Simulation summary

When MnAlSn [P4/nmm, No. 129] is calculated with LDA, the mean density of states in a window of roughly ±0.2 eV centred on E$_F$ is 0.697 states/eV per atom, the spin polarization around the Fermi energy is -54.32 % and the largest local spin magnetic moment μ$_{spin}$ is 1.726 μ_B.

When TiNbSi4 [I4/mmm] (on the lattice of ScNbSi4) is calculated with AM05, the mean density of states in a window of roughly ±0.2 eV centred on E$_F$ is 0.758 states/eV per atom.

When Sc$_3$RuIr$_2$P$_3$ [Amm2, No. 38] is calculated with rVV10, the mean density of states in a window of roughly ±0.2 eV centred on E$_F$ is 0.510 states/eV per atom.

When ScTaV$_2$Re$_2$ [Imm2, No. 44] (at 4 GPa) is calculated with WC, the mean density of states in a window of roughly ±0.2 eV centred on E$_F$ is 0.458 states/eV per atom.

When InGaBi$_2$ [P3m1, No. 156] is calculated with PBE, the mean density of states in a window of roughly ±0.2 eV centred on E$_F$ is 0.087 states/eV per atom.

We ran AM05 on HfZrTiN$_3$ [P3m1, No. 156] and found that its mean density of states in a window of roughly ±0.2 eV centred on E$_F$ is 0.329 states/eV per atom.

When WGeSi [Cm, No. 8] is calculated with PBEsol, the mean density of states in a window of roughly ±0.2 eV centred on E$_F$ is 0.159 states/eV per atom.

When Nb$_2$CN [R$\bar{3}$m, No. 166] (+1% biaxial strain in the (10-10) plane, other dimensions held) is calculated with PBEsol, the mean density of states in a window of roughly ±0.2 eV centred on E$_F$ is 0.316 states/eV per atom, the average v$_F$ is 7.292 10⁵ m/s, the strain-induced change in total energy is 4.613 meV atom⁻¹ and the mean in-plane stress σ$_∥$ (positive = tensile) is 7.041 GPa.

We ran PBE on iridium monosilicide [Pm$\bar{3}$m, No. 221] (at 1.5 GPa) and found that its mean density of states in a window of roughly ±0.2 eV centred on E$_F$ is 1.159 states/eV per atom and its average v$_F$ is 3.414 10⁵ m/s.

When TiTa2Ge2Si4 [C2] is calculated with r2SCAN, the mean density of states in a window of roughly ±0.2 eV centred on E$_F$ is 0.242 states/eV per atom.

We ran rev-vdW-DF2 on WMoSb$_2$I$_2$ [P$\bar{6}$m2, No. 187] and found that its mean density of states in a window of roughly ±0.2 eV centred on E$_F$ is 1.051 states/eV per atom.

When FeTi2S4 [C2/m] (+3% biaxial strain in the (001) plane) is calculated with AM05 (remark: doubtful: the average over energy may be far from the value at the Fermi level itself, and can even change the other way), the mean density of states in a window of roughly ±0.2 eV centred on E$_F$ is 0.566 states/eV per atom.